Computed values

formula, case, theory, remark, result
a-InGaZnO4 at a low density of 5.53 g/cm³, "O atom (neighbours Zn at 2.00 Å (which has 4 O), Zn at 2.00 Å (4 O), Zn at 2.06 Å (4 O), Zn at 2.15 Å (4 O), Zn at 2.31 Å (4 O)), quenched structure 4, no defects, broadening of 1 eV, energy axis shifted so the ZnO peak matches experiment", r2SCAN with half a core hole, not checked against measurements; a learned potential made the glass, "O K-edge σ_abs at peak 1 of 3 1.40 Mb; σ_peak (O K-edge, 2nd of 3 peaks) 1.35 Mb; σ_abs at the 3rd of 3 O K-edge peaks 0.97 Mb"
amorphous InGaZnO_x (In/Ga/Zn molar ratio 1/2/1), "O atom (neighbours Ga at 1.85 Å (which has 4 O), Zn at 1.95 Å (4 O), In at 2.09 Å (4 O); 3.35 Å from the defect) at an O vacancy (charge 0; the missing O was bonded to 1 In, 2 Ga and 1 Zn; nearest metals Ga at 1.6 Å, In at 1.6 Å, Zn at 1.9 Å, Ga at 3.2 Å and Ga at 3.2 Å), broadened by 1 eV, energy scale aligned to the experimental peak of ZnO", LAK with a full core hole on r2SCAN geometries, not checked against measurements; a learned potential made the glass; includes a lasting rearrangement of the glass, height of the only peak in the O K-edge absorption cross-section 1.14 Mb
non-crystalline In-Zn oxide of metal composition In:Zn = 1:1, "O atom (neighbours Zn at 1.97 Å (which has 4 O), In at 2.12 Å (6 O), In at 2.16 Å (6 O), Zn at 2.22 Å (5 O)), quenched structure 2, no defects, broadening of 1 eV, energy axis shifted so the ZnO peak matches experiment", r2SCAN with half a core hole, not checked against measurements; a learned potential made the glass, "O K-edge σ_abs at peak 1 of 3 1.35 Mb; σ_peak (O K-edge, 2nd of 3 peaks) 0.92 Mb; σ_abs at the 3rd of 3 O K-edge peaks 0.41 Mb"
amorphous InGaZnO_x (In/Ga/Zn molar ratio 10/1/1), "O atom (neighbours In at 2.08 Å (which has 6 O), In at 2.18 Å (6 O), In at 2.26 Å (6 O), In at 2.63 Å (5 O); 2.6 Å from the defect) at an O vacancy (charge 0; the missing O was bonded to 2 In and 1 Zn; nearest metals In at 1.7 Å, In at 1.9 Å, Zn at 2.1 Å, In at 3.4 Å and In at 3.5 Å), broadened by 1 eV, energy scale aligned to the experimental peak of ZnO", LAK with a full core hole on r2SCAN geometries, not checked against measurements; a learned potential made the glass; it may ionize in a larger cell, "O K-edge σ_abs at peak 1 of 4 1.11 Mb; σ_peak (O K-edge, 2nd of 4 peaks) 0.66 Mb; σ_abs at the 3rd of 4 O K-edge peaks 0.65 Mb; O K-edge NEXAFS peak height (absolute cross section, 4th of 4 peaks) 0.45 Mb"